Formula, Space group, System, Functional, Remark, E_surf [J/m²], measured
NbSiC2, P3m1, "(11-20) surface, film thickness 4.8 Å", DFT-r2SCAN, doubtful: it includes the strain energy of another functional's geometry, 2.05, -
titanium niobium carbide (TiNbC2), R-3m, "(11-20) surface, film thickness 7.7 Å", DFT-r2SCAN, doubtful: it includes the strain energy of another functional's geometry, 3.51, -
rutile TiO2, -, "(001) surface, film thickness 4.5 Å", Buckingham (force field), -, 2.53, "TiO2 (rutile, P42/mnm): mean surface energy = 2.2 J/m² (surface enthalpy)"
zirconium titanium niobium nitride (Zr2Ti2NbN5), Immm, "(010) surface, film thickness 6.6 Å", PET-OMAD-S (machine-learned potential), -, 1.21, -
Fe2Si, P-3m1, "(10-10) surface, 13.6 Å film", DFT (LDA), doubtful: it includes the strain energy of another functional's geometry, 3.06, -
Mo-Mn compound MoMn, Cmmm, "(010) surface, film thickness 10.6 Å", DFT-PBE, doubtful: it includes the strain energy of another functional's geometry, 2.72, -
B1 ZrN, -, "(001) surface, film thickness 6.9 Å", DFT-PBE, -, 1.37, -
gamma-CuCl, -, "(110) surface, film thickness 5.6 Å", DFT-r2SCAN, -, 0.03, -
Ni-Fe compound NiFe, R-3m, "(11-20) surface, film thickness 7.4 Å", DFT-PBEsol, -, 2.63, -
gamma′-Cu3Al, -, "(100) surface, film thickness 4.2 Å", DFT-PBE, -, 1.24, -
scandium niobium silicide (ScNbSi2), Pmn21, "(100) surface, film thickness 5.5 Å", PET-OMat-S (machine-learned potential), -, 1.64, -
tantalum phosphide (TaP), I41md, "(110) surface, film thickness 4.7 Å", DFT-PBEsol, doubtful: it includes the strain energy of another functional's geometry, 2.34, -